{"compound": "perovskite strontium germanate", "method": "an optimally tuned hybrid (PBE-based, with a spin-orbit correction)", "calculated excess of the least direct gap over the band gap, by the optimally tuned hybrid [eV]": 0.69}
{"compound": "aluminum nitride", "method": "an optimally tuned hybrid (PBE-based)", "calculated excess of the least direct gap over the band gap, by the optimally tuned hybrid [eV]": 0.00, "tuned share of exact exchange at short range [%]": 30.1, "spread of the Wannier function that it's tuned on [Å²]": 1.29}
{"compound": "BiNaTe2", "space_group": "R-3m", "method": "an optimally tuned hybrid (PBE-based, with a spin-orbit correction)", "calculated excess of the least direct gap over the band gap, by the optimally tuned hybrid [eV]": 0.11}
{"compound": "CdTe3Zn2", "space_group": "Cc", "method": "an optimally tuned hybrid (PBE-based, with a spin-orbit correction)", "calculated excess of the least direct gap over the band gap, by the optimally tuned hybrid [eV]": 0.00}
{"compound": "thortveitite-type Sc2Ge2O7", "space_group": "C2/m", "method": "an optimally tuned hybrid (PBE-based, with a spin-orbit correction)", "calculated excess of the least direct gap over the band gap, by the optimally tuned hybrid [eV]": 0.02}
{"compound": "BaCu2GeSe4", "space_group": "P3121", "method": "an optimally tuned hybrid (PBE-based, with a spin-orbit correction)", "calculated excess of the least direct gap over the band gap, by the optimally tuned hybrid [eV]": 0.00}
{"compound": "AuSeO3", "space_group": "P-1", "method": "an optimally tuned hybrid (PBE-based, with a spin-orbit correction)", "calculated excess of the least direct gap over the band gap, by the optimally tuned hybrid [eV]": 0.19}
{"compound": "BeS4Zn3", "space_group": "R3m", "method": "an optimally tuned hybrid (PBE-based, with a spin-orbit correction)", "calculated excess of the least direct gap over the band gap, by the optimally tuned hybrid [eV]": 0.00}
{"compound": "rock-salt ZnO", "space_group": "Fm-3m", "method": "an optimally tuned hybrid (PBE-based, with a spin-orbit correction)", "calculated excess of the least direct gap over the band gap, by the optimally tuned hybrid [eV]": 1.21}
{"compound": "Cd3In2S6", "space_group": "P3m1", "method": "an optimally tuned hybrid (PBE-based, with a spin-orbit correction)", "calculated excess of the least direct gap over the band gap, by the optimally tuned hybrid [eV]": 0.00}
{"compound": "cadmium telluride", "method": "an optimally tuned hybrid (PBE-based, with a spin-orbit correction)", "calculated excess of the least direct gap over the band gap, by the optimally tuned hybrid [eV]": 0.00}
{"compound": "ordered W0.5Mo0.5O3", "space_group": "Amm2", "method": "an optimally tuned hybrid (PBE-based, with a spin-orbit correction)", "calculated excess of the least direct gap over the band gap, by the optimally tuned hybrid [eV]": 0.13}
{"compound": "CuGaTe4Zn2", "space_group": "I-42m", "method": "an optimally tuned hybrid (PBE-based, with a spin-orbit correction)", "calculated excess of the least direct gap over the band gap, by the optimally tuned hybrid [eV]": 0.00}
{"compound": "magnesium scandium sulfide", "space_group": "Fd-3m", "method": "an optimally tuned hybrid (PBE-based)", "calculated excess of the least direct gap over the band gap, by the optimally tuned hybrid [eV]": 0.00, "tuned share of exact exchange at short range [%]": 33.0, "spread of the Wannier function that it's tuned on [Å²]": 2.14}
{"compound": "schafarzikite-type MgO4Sb2", "method": "an optimally tuned hybrid (PBE-based, with a spin-orbit correction)", "calculated excess of the least direct gap over the band gap, by the optimally tuned hybrid [eV]": 0.00}
{"compound": "stannite CZGS", "space_group": "I-42m", "method": "an optimally tuned hybrid (PBE-based, with a spin-orbit correction)", "calculated excess of the least direct gap over the band gap, by the optimally tuned hybrid [eV]": 0.00}
{"compound": "B2BaBe2O6", "space_group": "Fddd", "method": "an optimally tuned hybrid (PBE-based, with a spin-orbit correction)", "calculated excess of the least direct gap over the band gap, by the optimally tuned hybrid [eV]": 0.15}
{"compound": "O5PaSb", "space_group": "C2/c", "method": "an optimally tuned hybrid (PBE-based, with a spin-orbit correction)", "calculated excess of the least direct gap over the band gap, by the optimally tuned hybrid [eV]": 0.14}
{"compound": "Cu2CdGeSeS3", "space_group": "Cm", "method": "an optimally tuned hybrid (PBE-based, with a spin-orbit correction)", "calculated excess of the least direct gap over the band gap, by the optimally tuned hybrid [eV]": 0.00}
{"compound": "BiCa2O6Sc", "space_group": "P2_1/c", "method": "an optimally tuned hybrid (PBE-based, with a spin-orbit correction)", "calculated excess of the least direct gap over the band gap, by the optimally tuned hybrid [eV]": 0.18}
{"compound": "O5Sc2Ti", "space_group": "Cmc2_1", "method": "an optimally tuned hybrid (PBE-based)", "calculated excess of the least direct gap over the band gap, by the optimally tuned hybrid [eV]": 0.04, "tuned share of exact exchange at short range [%]": 24.5, "spread of the Wannier function that it's tuned on [Å²]": 1.08}
{"compound": "orthorhombic zinc tin nitride", "space_group": "Pna2_1", "method": "an optimally tuned hybrid (PBE-based, with a spin-orbit correction)", "calculated excess of the least direct gap over the band gap, by the optimally tuned hybrid [eV]": 0.00}
{"compound": "tristrontium silicate", "space_group": "P4/ncc", "method": "an optimally tuned hybrid (PBE-based, with a spin-orbit correction)", "calculated excess of the least direct gap over the band gap, by the optimally tuned hybrid [eV]": 0.03}
{"compound": "ordered MgTe0.8S0.2", "space_group": "I-4m2", "method": "an optimally tuned hybrid (PBE-based, with a spin-orbit correction)", "calculated excess of the least direct gap over the band gap, by the optimally tuned hybrid [eV]": 0.00}